Computed values

| formula | functional | remark | dissociation energy D_0 [eV] |
|---|---|---|---|
| gas-phase dissociation HfCp(OH)⁺ → Hf(OH) + Cp⁺ | ωB97M-V//ωB97X-D3(BJ) | not checked against measurements | 6.53 |